compound, space group, method, DD-r²SCANH Eg(min. direct) − Eg(fundamental) [eV]
CBBF, #155, DD-r²SCANH with spin-orbit coupling, 0.02
calcium thiocyanate, #115, DD-r²SCANH, 0.13
Th2PON, Amm2, DD-r²SCANH with spin-orbit coupling, 0.00
Li2WO3(TeO3), R3, DD-r²SCANH with spin-orbit coupling, 0.13
cubic strontium fluoride, #225, DD-r²SCANH with spin-orbit coupling, 0.05
RaPb2Cl6, Immm, DD-r²SCANH with spin-orbit coupling, 0.10
NiAs-type barium oxide, -, DD-r²SCANH with spin-orbit coupling, 0.00
LiBi(CO3)2, #26, DD-r²SCANH with spin-orbit coupling, 0.14
Hf3GeO8, #121, DD-r²SCANH with spin-orbit coupling, 0.14
TlScGa2O6, #8, DD-r²SCANH with spin-orbit coupling, 0.01
RbLuSn2O6, C2/m, DD-r²SCANH with spin-orbit coupling, 0.00
TiWO2(PO4)2, #85, DD-r²SCANH with spin-orbit coupling, 0.16
ferruccite (sodium tetrafluoroborate), #63, DD-r²SCANH, 0.25
ordered Cs0.5K0.5LaO2, #6, DD-r²SCANH with spin-orbit coupling, 0.08
LiGaRh4O8, #216, DD-r²SCANH with spin-orbit coupling, 0.00
Rb2MgSiO4, Cmc21, DD-r²SCANH with spin-orbit coupling, 0.03
CsBr4Cl, Cmcm, DD-r²SCANH with spin-orbit coupling, 0.33
Cd5(BO3)3F, Cm, DD-r²SCANH with spin-orbit coupling, 0.07
NaCuHfSe3, #63, DD-r²SCANH with spin-orbit coupling, 0.05
YGeSbO6, #149, DD-r²SCANH with spin-orbit coupling, 0.25
RbBiO2, #15, DD-r²SCANH with spin-orbit coupling, 0.00
tantalum oxyphosphate, #33, DD-r²SCANH with spin-orbit coupling, 0.00
Rb2Zn3SiP4, #21, DD-r²SCANH with spin-orbit coupling, 0.02
SbCl2F, P-1, DD-r²SCANH with spin-orbit coupling, 0.55
CdSnTeO6, #149, DD-r²SCANH with spin-orbit coupling, 0.51
Rb2Li2HfSe4, #21, DD-r²SCANH with spin-orbit coupling, 0.08
KBBF, #155, DD-r²SCANH, 0.00
CsAs2F7, #5, DD-r²SCANH with spin-orbit coupling, 0.02
Rb3Ta3V2O14, #157, DD-r²SCANH with spin-orbit coupling, 0.53
LiAsP2O7, #4, DD-r²SCANH with spin-orbit coupling, 0.12
K2Zn(N3)4, #121, DD-r²SCANH with spin-orbit coupling, 0.00
behierite (tantalum borate), -, DD-r²SCANH with spin-orbit coupling, 0.04